| compound | symmetry | case | theory | result |
|---|---|---|---|---|
| orthorhombic HfGe₇O₁₆ | Fmmm | - | DD-r²SCANH with spin-orbit coupling | calculated band gap E_g 4.8 eV |
| BaRuIn3 | Pm-3m | - | r2SCAN | total magnetic moment per atom 0.1 μ_B/atom |
| Nb2CCl2 | P-3m1 | (0001) surface | RPA, on RPBE's structures | E_ads^RPA(CO) -0.04 eV |
| tetragonal RbCeSnSe₄ | P4/nbm | - | r2SCAN | calculated band gap E_g 0.9 eV |
| Ba4Pt2HfTiO12 | R-3m | - | r²SCAN+rVV10 | ΔH_f -2.7 eV atom⁻¹ |
| Ca2MoO4 | Pbam | - | HSE06 | calculated band gap E_g 1.9 eV |
| triclinic Al₈V₇SiO₂₈ | P1 | - | HSE06 | calculated band gap E_g 2.4 eV |
| triclinic KBa₇Bi₂SbTe₃ | P1 | - | HSE06 | calculated minimum vertical gap between the valence and conduction bands 1.72 eV; calculated band gap including spin-orbit coupling 1.36 eV |